α-cristobalite SiO2 (101) with silanol number αOH = 4.9 nm⁻² (single silanols), surface O atom (bonded to Si, and to Si of the adsorbate; 0.3 Å below the adsorbate-free surface's top heavy atom) beside the adsorbed product of the step O-SiHMe(OEt)* + O3 → O-SiMe(OEt)(OOOH)* (earlier: SiHMe(OEt)2 binds at O-H and loses OEt as EtOH), coverage 0.61 per nm² by HSE06 ΔSCF on r2SCAN+rVV10 geometries (remark: its lab check passed, but had no case like this; the product may have lower forms) → O 1s BE (vs. E_vac of the adsorbate-free surface, one-point calibration to experiment) 538.05 eV, O 1s CLS relative to the substrate component 0.09 eV